Relaxed structures from a DFT study of Be on Ga's site at the threading mixed (a+c) dislocation in GaN (P63mc)

They can include metastable forms and reference structures, such as a clean host or a free molecule. Learned potentials proposed many of the starting structures, and made any amorphous part.

The defect in the dipole's cell (BeGa335N336, net moment 1 μB), relaxed in r2SCAN:
672
Lattice="19.2073 -19.3712 2.4399 18.9034 19.3712 -3.2153 0 0 10.3674" pbc="T T T"
N 16.955 11.992 -1.866
N 21.713 9.214 -1.776
N 20.171 11.983 -1.758
N 23.338 11.996 -1.795
N 15.48 14.841 -1.809
N 18.73 14.766 -1.658
Ga 13.678 10.161 -1.551
N 21.922 14.763 -1.637
Ga 28.05 7.443 -1.514
Ga 26.453 10.163 -1.375
N 20.63 17.535 -1.432
N 17.458 17.567 -1.443
Ga 16.895 10.115 -1.275
Ga 15.34 12.944 -1.316
Ga 24.92 7.425 -1.202
Ga 23.303 10.159 -1.181
Ga 24.939 12.917 -1.188
Ga 26.636 4.719 -1.127
Ga 18.553 7.348 -1.139
Ga 21.764 7.387 -1.084
Ga 20.118 10.131 -1.148
Ga 18.576 12.896 -1.128
Ga 21.776 12.907 -1.09
Ga 17.158 15.696 -1
Ga 20.348 4.611 -0.908
Ga 23.526 4.646 -0.934
Ga 20.361 15.671 -0.938
Ga 28.621 2.096 -0.769
Ga 25.481 1.916 -0.684
Ga 19.085 18.451 -0.713
Ga 35.319 0.986 -0.63
Ga 32.173 1.287 -0.605
Ga 19.153 1.821 -0.617
Ga 22.317 1.866 -0.625
Ga 21.067 -0.927 -0.289
Ga 24.228 -0.886 -0.315
Ga 27.371 -0.803 -0.333
N 7.071 4.64 -0.28
N 32.417 4.756 -0.31
Ga 12.853 0.54 -0.123
Ga 34.065 3.815 -0.104
N 10.347 4.574 -0.112
N 8.856 7.394 -0.062
Ga 26.215 -3.632 0.026
Ga 9.881 0.842 0.03
Ga 6.728 0.914 0.038
N 31.309 -4.396 0.125
Ga 3.561 0.921 0.05
N 10.52 10.205 0.1
Ga 29.489 -3.564 0.24
N 12.116 7.323 0.22
Ga 16.794 -3.799 0.319
Ga 5.432 3.696 0.263
Ga 8.647 3.664 0.331
N 29.637 4.809 0.282
N 13.71 4.41 0.399
N 27.976 7.481 0.424
N 13.722 10.175 0.422
Ga 7.203 6.468 0.454
Ga 11.923 3.575 0.556
Ga 10.424 6.411 0.64
N 15.331 7.279 0.592
N 26.403 10.19 0.569
Ga 31.274 -6.295 0.728
N 12.202 -4.769 0.722
Be 31.097 4.358 0.715
N 24.896 7.419 0.744
N 16.918 10.119 0.691
N 15.375 12.964 0.652
Ga 15.396 -6.588 0.831
N 26.619 4.693 0.813
N 18.57 7.328 0.825
N 20.117 10.133 0.809
N 23.279 10.168 0.769
N 18.573 12.915 0.832
N 24.892 12.95 0.761
N 10.641 -7.433 0.879
N 17.141 4.502 0.933
Ga 29.606 6.609 0.865
N 21.766 7.373 0.87
Ga 12.08 9.202 0.867
N 21.749 12.929 0.864
N 33.492 -1.653 1.003
N 23.545 4.619 1.018
Ga 13.672 6.286 1.016
N 17.134 15.724 0.961
N 20.323 15.704 1.018
N 20.378 4.579 1.052
Ga 28.017 9.28 1.054
Ga 13.697 12.048 1.074
N 7.55 -7.385 1.232
Ga 13.845 -4.065 1.183
Ga 33.134 -3.531 1.249
N 28.734 2.014 1.181
Ga 15.278 9.169 1.19
N 19.039 18.492 1.241
Ga 12.274 -6.582 1.33
N 9.224 -4.662 1.263
N 30.363 -0.85 1.325
N 35.35 1.02 1.328
N 32.2 1.289 1.346
N 19.183 1.777 1.343
N 22.355 1.831 1.333
N 25.537 1.873 1.275
Ga 26.511 6.537 1.31
Ga 24.881 9.251 1.339
N 16.023 1.631 1.359
Ga 28.257 3.874 1.366
Ga 16.957 6.398 1.407
Ga 18.513 9.197 1.405
Ga 16.936 11.977 1.351
Ga 23.34 11.993 1.439
Ga 15.455 14.794 1.402
Ga 10.69 -9.237 1.495
N 6.159 -4.605 1.493
Ga 23.381 6.478 1.52
Ga 21.72 9.224 1.454
Ga 20.159 11.975 1.468
N 11.204 -1.982 1.563
N 24.256 -0.923 1.64
N 27.396 -0.844 1.621
Ga 15.628 3.502 1.601
Ga 20.198 6.449 1.551
Ga 18.705 14.743 1.564
Ga 21.903 14.747 1.592
N 8.057 -1.847 1.682
N 14.77 -1.362 1.708
N 17.913 -1.06 1.728
N 21.092 -0.967 1.669
Ga 35.149 -0.862 1.743
Ga 25.17 3.735 1.685
Ga 9.163 -6.501 1.775
Ga 10.83 -3.82 1.846
N 4.894 -1.83 1.758
N 12.837 0.57 1.806
Ga 18.827 3.65 1.75
Ga 22.018 3.697 1.773
N 34.133 3.847 1.818
Ga 17.428 17.533 1.783
Ga 20.6 17.512 1.796
N 23.036 -3.711 1.949
Ga 32.12 -0.579 1.898
N 19.877 -3.752 2.024
N 26.243 -3.668 1.99
N 3.588 0.944 2.005
N 6.754 0.942 1.993
N 9.897 0.884 1.982
Ga 27.222 1.056 1.997
N 23.055 -14.726 2.124
Ga 7.765 -3.706 2.131
Ga 17.683 0.827 2.11
Ga 20.825 0.91 2.084
Ga 24.001 0.956 2.052
Ga 30.531 2.01 2.105
Ga 33.851 1.995 2.123
N 19.873 -14.724 2.193
N 21.621 -6.489 2.191
N 24.816 -6.458 2.175
N 29.498 -3.586 2.19
N 5.461 3.721 2.221
N 21.617 -11.983 2.271
N 24.819 -11.971 2.253
N 23.263 -9.226 2.263
N 26.482 -9.201 2.322
N 28.054 -6.407 2.325
N 16.774 -3.881 2.256
Ga 4.63 -3.691 2.252
Ga 14.659 0.577 2.254
N 8.68 3.7 2.294
N 31.026 3.881 2.312
N 16.726 -14.663 2.39
N 18.456 -11.973 2.432
N 20.085 -9.25 2.36
N 18.471 -6.54 2.373
Ga 19.564 -1.885 2.444
Ga 22.727 -1.838 2.389
Ga 25.888 -1.78 2.382
Ga 29.003 -1.712 2.383
Ga 12.884 -1.403 2.408
Ga 9.706 -1.002 2.384
Ga 6.519 -0.929 2.449
N 7.227 6.488 2.415
Ga 19.596 -18.448 2.524
Ga 16.398 -2.034 2.535
Ga 3.346 -0.923 2.488
N 11.957 3.597 2.515
N 16.926 -9.26 2.617
N 10.46 6.431 2.607
Ga 21.455 -15.683 2.723
N 15.307 -11.942 2.746
N 31.341 -6.3 2.706
Ga 21.494 -4.623 2.692
Ga 24.669 -4.581 2.67
Ga 11.564 1.699 2.714
Ga 2.039 1.847 2.732
Ga 8.383 1.818 2.724
Ga 5.208 1.851 2.71
Ga 18.295 -15.671 2.836
Ga 23.235 -7.372 2.846
N 15.339 -6.555 2.77
Ga 27.912 -4.513 2.801
Ga 32.648 4.677 2.791
N 29.54 6.566 2.811
N 12.115 9.197 2.84
Ga 20.045 -12.921 2.941
Ga 23.211 -12.909 2.853
Ga 21.688 -10.156 2.939
Ga 24.868 -10.128 2.913
Ga 26.437 -7.333 2.903
Ga 18.389 -4.686 2.859
Ga 7.093 4.613 2.942
Ga 28.08 -10.116 3.038
N 13.782 -9.229 3.006
Ga 20.085 -7.413 2.951
N 13.727 -3.775 3
N 13.735 6.298 2.995
N 27.966 9.254 2.996
N 13.717 12.063 3.048
Ga 18.54 -10.167 3.117
Ga 29.677 -7.278 3.142
Ga 10.356 4.531 3.1
Ga 16.911 -12.889 3.172
N 12.189 -11.865 3.188
Ga 16.963 -7.444 3.233
N 33.118 -3.537 3.202
Ga 8.846 7.378 3.155
N 15.308 9.169 3.162
N 12.212 -6.52 3.27
Ga 15.318 -4.718 3.328
N 28.116 3.75 3.323
N 26.451 6.49 3.256
N 24.852 9.234 3.286
Ga 10.486 10.191 3.312
N 16.955 11.992 3.318
Ga 15.398 -10.152 3.442
N 10.63 -9.193 3.435
Ga 31.377 -4.444 3.368
N 16.982 6.377 3.373
Ga 12.078 7.296 3.43
N 18.526 9.193 3.366
N 21.712 9.214 3.408
N 20.17 11.984 3.426
N 23.337 11.997 3.389
N 15.482 14.839 3.374
N 15.546 3.52 3.533
Ga 29.706 4.779 3.482
N 20.185 6.425 3.508
N 23.343 6.446 3.471
N 18.728 14.767 3.526
N 21.921 14.763 3.547
Ga 13.789 -12.823 3.579
N 25.088 3.681 3.633
Ga 13.758 4.418 3.64
Ga 13.678 10.16 3.633
Ga 13.838 -7.439 3.667
N 9.1 -6.455 3.719
N 35.103 -0.819 3.696
N 18.778 3.62 3.708
N 21.961 3.654 3.728
Ga 28.042 7.461 3.673
N 17.451 17.571 3.742
N 10.734 -3.734 3.782
N 32.073 -0.572 3.821
Ga 15.297 7.287 3.802
Ga 26.45 10.169 3.809
N 20.627 17.536 3.752
Ga 12.26 -10.094 3.864
N 30.331 1.421 3.949
Ga 16.895 10.115 3.909
Ga 15.341 12.943 3.868
Ga 12.349 -4.722 3.968
N 20.766 0.86 4.038
N 23.925 0.898 4.008
N 27.11 0.985 3.954
Ga 18.552 7.348 4.045
Ga 24.918 7.426 3.981
Ga 20.117 10.132 4.035
Ga 23.301 10.16 4.003
Ga 24.938 12.919 3.996
Ga 10.705 -7.408 4.124
N 7.698 -3.655 4.077
N 17.632 0.788 4.06
N 33.843 2.085 4.069
Ga 17.093 4.554 4.146
Ga 26.642 4.718 4.054
Ga 21.764 7.387 4.099
Ga 18.575 12.897 4.056
Ga 21.775 12.907 4.094
N 4.577 -3.651 4.203
Ga 33.461 -1.734 4.221
N 14.622 0.551 4.187
Ga 23.527 4.647 4.248
Ga 17.157 15.698 4.185
Ga 20.36 15.672 4.246
N 22.675 -1.89 4.344
N 25.842 -1.841 4.338
N 28.975 -1.74 4.313
N 12.828 -1.325 4.344
N 9.647 -0.95 4.344
Ga 20.348 4.611 4.275
N 19.513 -1.939 4.399
N 3.294 -0.882 4.442
N 6.461 -0.882 4.405
Ga 28.604 2.111 4.397
N 19.623 -18.421 4.48
Ga 7.575 -7.382 4.472
Ga 9.253 -4.686 4.507
N 16.395 -2.112 4.486
Ga 25.477 1.918 4.496
Ga 19.082 18.453 4.471
N 21.447 -4.663 4.645
N 24.646 -4.616 4.63
Ga 35.339 0.973 4.558
Ga 32.231 1.246 4.592
Ga 15.995 1.71 4.581
Ga 19.153 1.822 4.567
Ga 22.317 1.866 4.558
N 21.483 -15.66 4.677
Ga 6.151 -4.62 4.728
Ga 30.312 -0.482 4.681
N 11.501 1.783 4.673
N 1.992 1.887 4.686
N 5.164 1.891 4.665
N 8.343 1.866 4.681
N 32.542 4.769 4.749
N 18.329 -15.643 4.785
N 23.224 -12.891 4.808
N 23.218 -7.386 4.801
N 18.316 -4.74 4.805
N 27.919 -4.546 4.769
Ga 11.151 -2.068 4.796
N 20.045 -12.903 4.891
N 21.678 -10.152 4.89
N 24.876 -10.123 4.871
N 20.044 -7.431 4.899
N 26.446 -7.343 4.866
Ga 8.025 -1.88 4.908
Ga 14.74 -1.282 4.945
Ga 17.891 -0.997 4.95
Ga 21.066 -0.927 4.895
Ga 24.226 -0.886 4.87
Ga 27.359 -0.792 4.856
N 7.073 4.641 4.904
N 28.105 -10.114 5.004
Ga 4.865 -1.852 4.986
N 16.896 -12.866 5.115
N 18.511 -10.164 5.062
N 29.713 -7.291 5.115
Ga 12.853 0.54 5.06
Ga 34.146 3.79 5.054
N 10.348 4.575 5.072
N 8.857 7.395 5.122
Ga 18.088 -17.505 5.241
N 16.899 -7.471 5.176
Ga 23.012 -3.677 5.176
Ga 26.214 -3.627 5.212
Ga 9.881 0.842 5.214
Ga 3.564 0.92 5.234
Ga 6.729 0.913 5.222
N 15.203 -4.808 5.265
N 31.311 -4.4 5.308
Ga 19.864 -3.712 5.256
N 10.521 10.206 5.284
Ga 19.94 -14.757 5.424
Ga 23.095 -14.752 5.352
N 15.352 -10.16 5.385
Ga 21.621 -6.463 5.423
Ga 24.799 -6.431 5.4
Ga 29.495 -3.567 5.428
Ga 5.436 3.696 5.447
N 29.558 4.809 5.427
N 12.116 7.323 5.404
N 13.75 -12.836 5.524
Ga 21.65 -11.993 5.503
Ga 24.831 -11.979 5.479
Ga 23.27 -9.216 5.492
Ga 26.47 -9.194 5.544
Ga 28.021 -6.382 5.546
Ga 16.795 -3.799 5.502
Ga 8.649 3.664 5.515
Ga 16.843 -14.712 5.622
Ga 20.113 -9.241 5.596
N 13.765 -7.472 5.607
Ga 18.493 -6.512 5.613
N 13.71 4.409 5.583
Ga 7.204 6.468 5.638
N 27.981 7.477 5.613
N 13.722 10.177 5.606
Ga 18.512 -11.991 5.668
Ga 11.924 3.575 5.74
N 12.2 -10.123 5.804
Ga 10.425 6.412 5.824
N 15.33 7.28 5.776
N 26.405 10.188 5.753
N 15.376 12.965 5.836
Ga 16.977 -9.269 5.858
Ga 31.274 -6.298 5.914
N 12.203 -4.766 5.906
Ga 31.192 4.092 5.877
N 24.895 7.42 5.927
N 16.918 10.12 5.875
N 24.893 12.949 5.945
Ga 15.385 -11.976 5.986
Ga 15.398 -6.585 6.015
N 26.613 4.69 6.001
N 18.57 7.328 6.008
N 20.117 10.134 5.993
N 23.279 10.168 5.953
N 18.573 12.916 6.016
N 21.75 12.929 6.047
N 10.64 -7.428 6.063
N 17.139 4.502 6.116
Ga 29.607 6.608 6.063
N 21.765 7.374 6.054
Ga 12.08 9.203 6.051
N 17.134 15.726 6.146
N 33.482 -1.66 6.18
N 20.375 4.579 6.235
N 23.538 4.621 6.2
Ga 13.672 6.286 6.2
Ga 28.019 9.279 6.24
N 20.323 15.705 6.202
Ga 13.842 -9.264 6.25
N 28.661 2.02 6.342
Ga 13.697 12.05 6.258
Ga 12.271 -11.921 6.434
N 7.548 -7.381 6.416
N 9.224 -4.66 6.447
Ga 13.846 -4.061 6.368
Ga 33.137 -3.537 6.436
Ga 15.278 9.17 6.373
N 19.041 18.495 6.424
Ga 12.274 -6.579 6.514
N 35.351 1.03 6.517
N 32.251 1.323 6.514
N 16.021 1.632 6.543
N 19.18 1.777 6.526
N 22.348 1.831 6.516
N 25.513 1.874 6.456
Ga 26.508 6.535 6.494
Ga 24.881 9.251 6.522
Ga 16.936 11.978 6.535
N 30.294 -0.522 6.604
Ga 28.22 3.853 6.607
Ga 16.957 6.398 6.591
Ga 18.513 9.197 6.588
Ga 21.72 9.225 6.638
Ga 23.34 11.993 6.622
Ga 15.456 14.795 6.587
Ga 10.689 -9.232 6.677
N 6.157 -4.603 6.676
N 11.203 -1.981 6.747
Ga 20.197 6.449 6.735
Ga 23.379 6.479 6.704
Ga 20.159 11.976 6.652
Ga 18.705 14.744 6.747
N 24.252 -0.925 6.825
N 27.375 -0.844 6.802
Ga 15.626 3.502 6.784
Ga 21.903 14.747 6.776
N 4.893 -1.829 6.942
N 8.056 -1.846 6.865
N 14.769 -1.364 6.891
N 17.911 -1.06 6.912
N 21.09 -0.968 6.852
Ga 35.141 -0.854 6.927
Ga 18.825 3.65 6.934
Ga 25.155 3.735 6.869
Ga 9.162 -6.499 6.959
Ga 10.83 -3.819 7.03
N 12.837 0.57 6.99
Ga 22.013 3.697 6.957
N 34.106 3.873 6.995
Ga 17.43 17.537 6.966
Ga 20.6 17.514 6.979
N 23.036 -3.712 7.133
Ga 32.111 -0.584 7.06
N 18.042 -17.459 7.195
N 19.877 -3.752 7.208
N 26.244 -3.67 7.173
N 3.588 0.945 7.189
N 6.753 0.942 7.177
N 9.896 0.884 7.166
Ga 23.986 0.953 7.237
Ga 27.177 1.048 7.184
Ga 30.383 1.522 7.209
N 23.06 -14.726 7.307
Ga 7.765 -3.705 7.315
Ga 17.681 0.826 7.294
Ga 20.82 0.909 7.268
Ga 33.844 2.021 7.321
N 19.888 -14.723 7.375
N 24.821 -11.97 7.437
N 23.265 -9.226 7.446
N 21.622 -6.489 7.375
N 24.817 -6.459 7.358
N 16.773 -3.882 7.439
Ga 4.629 -3.689 7.436
N 29.507 -3.559 7.368
Ga 14.659 0.576 7.438
N 5.46 3.721 7.405
N 21.622 -11.982 7.454
N 20.087 -9.249 7.543
N 26.484 -9.199 7.506
N 28.057 -6.399 7.51
Ga 29.046 -1.664 7.51
N 8.679 3.7 7.478
N 16.77 -14.659 7.565
N 18.464 -11.971 7.613
N 18.471 -6.54 7.557
Ga 19.562 -1.886 7.628
Ga 22.724 -1.84 7.573
Ga 25.887 -1.787 7.57
Ga 12.883 -1.401 7.591
Ga 9.706 -1.001 7.568
Ga 6.519 -0.928 7.633
N 7.226 6.488 7.599
Ga 19.604 -18.451 7.708
Ga 16.396 -2.036 7.719
Ga 3.344 -0.922 7.671
N 11.957 3.597 7.699
N 31.046 3.715 7.679
N 16.93 -9.259 7.801
N 10.46 6.431 7.791
Ga 21.465 -15.684 7.908
N 15.323 -11.942 7.931
N 31.342 -6.297 7.891
Ga 21.494 -4.624 7.876
Ga 24.671 -4.583 7.854
Ga 11.564 1.7 7.898
Ga 2.038 1.848 7.917
Ga 8.383 1.818 7.908
Ga 5.207 1.851 7.894
Ga 18.323 -15.676 8.024
Ga 23.214 -12.909 8.037
Ga 23.236 -7.372 8.03
N 15.339 -6.558 7.953
Ga 18.39 -4.686 8.043
Ga 27.927 -4.495 7.981
N 29.547 6.521 7.999
N 12.115 9.197 8.024
Ga 20.052 -12.921 8.125
Ga 21.69 -10.155 8.122
Ga 24.869 -10.127 8.097
Ga 20.086 -7.412 8.135
Ga 26.44 -7.328 8.086
Ga 7.092 4.613 8.126
Ga 32.622 4.671 8.109
Ga 28.081 -10.115 8.221
N 13.784 -9.236 8.19
N 13.728 -3.777 8.185
N 13.735 6.298 8.178
N 27.97 9.242 8.181
N 13.717 12.064 8.231
Ga 18.544 -10.166 8.3
Ga 29.677 -7.275 8.325
Ga 10.355 4.531 8.284
Ga 8.846 7.378 8.338
N 15.308 9.17 8.346
Ga 16.927 -12.889 8.359
N 12.202 -11.891 8.377
Ga 16.964 -7.444 8.417
N 33.121 -3.535 8.388
N 26.45 6.487 8.437
N 12.213 -6.523 8.453
Ga 15.318 -4.72 8.512
Ga 31.374 -4.434 8.549
N 28.118 3.743 8.546
N 24.853 9.233 8.469
Ga 10.486 10.191 8.496
Ga 15.404 -10.15 8.627
N 10.634 -9.201 8.618
N 16.982 6.378 8.557
Ga 12.078 7.297 8.613
N 18.526 9.193 8.55
N 15.546 3.52 8.716
Ga 29.737 4.732 8.742
N 20.185 6.425 8.692
N 23.344 6.446 8.655
Ga 13.819 -12.821 8.764
N 25.085 3.678 8.816
Ga 13.758 4.418 8.824
Ga 13.838 -7.443 8.851
N 9.103 -6.458 8.903
N 35.108 -0.812 8.879
N 18.778 3.62 8.892
N 21.96 3.654 8.912
Ga 12.264 -10.105 9.046
N 10.735 -3.735 8.966
N 32.099 -0.564 8.991
Ga 15.297 7.287 8.986
N 27.113 0.982 9.148
N 30.29 1.33 9.138
Ga 12.349 -4.725 9.152
N 17.631 0.788 9.244
N 20.767 0.86 9.222
N 23.926 0.898 9.194
Ga 10.707 -7.413 9.307
N 7.699 -3.656 9.261
N 33.813 2.099 9.274
Ga 17.092 4.554 9.329
N 4.577 -3.651 9.387
Ga 33.471 -1.725 9.407
N 14.622 0.55 9.371
N 22.676 -1.89 9.528
N 25.843 -1.844 9.526
N 28.966 -1.775 9.476
N 12.828 -1.325 9.527
N 9.647 -0.95 9.528
N 19.513 -1.939 9.583
N 3.294 -0.881 9.626
N 6.461 -0.882 9.589
N 19.624 -18.419 9.664
Ga 7.576 -7.383 9.657
Ga 9.254 -4.687 9.691
N 16.395 -2.112 9.67
N 21.446 -4.663 9.829
N 24.645 -4.618 9.814
Ga 30.326 -0.528 9.79
Ga 15.995 1.71 9.765
N 5.163 1.891 9.849
N 21.48 -15.659 9.862
Ga 6.152 -4.62 9.912
N 11.501 1.782 9.857
N 1.988 1.888 9.87
N 8.343 1.866 9.865
N 18.321 -15.641 9.974
N 23.224 -12.891 9.992
N 23.218 -7.387 9.985
N 26.445 -7.345 10.05
N 18.315 -4.742 9.989
N 27.919 -4.551 9.951
Ga 11.151 -2.069 9.979
N 20.044 -12.903 10.075
N 21.677 -10.152 10.074
N 24.875 -10.123 10.055
N 20.043 -7.431 10.083
Ga 8.026 -1.881 10.092
Ga 14.74 -1.282 10.129
Ga 17.891 -0.998 10.133
N 18.51 -10.165 10.246
N 28.105 -10.114 10.187
Ga 4.865 -1.852 10.17
N 16.896 -12.865 10.301
N 29.713 -7.291 10.299
Ga 18.086 -17.505 10.427
N 16.898 -7.474 10.36
N 15.203 -4.811 10.449
Ga 19.864 -3.713 10.44
Ga 23.012 -3.678 10.36
Ga 23.093 -14.752 10.537
Ga 19.934 -14.757 10.611
N 15.348 -10.168 10.569
Ga 21.621 -6.463 10.607
Ga 24.799 -6.432 10.584
N 13.743 -12.868 10.711
Ga 21.649 -11.993 10.687
Ga 24.83 -11.98 10.663
Ga 23.27 -9.217 10.676
Ga 26.469 -9.195 10.727
Ga 28.019 -6.383 10.726
Ga 16.823 -14.711 10.811
Ga 20.111 -9.242 10.78
N 13.764 -7.477 10.791
Ga 18.492 -6.513 10.797
Ga 18.511 -11.991 10.854
N 12.199 -10.133 10.984
Ga 16.974 -9.273 11.042
Ga 15.378 -11.984 11.172
Ga 13.838 -9.269 11.435
Ga 12.263 -11.93 11.62
N 18.031 -17.456 12.381
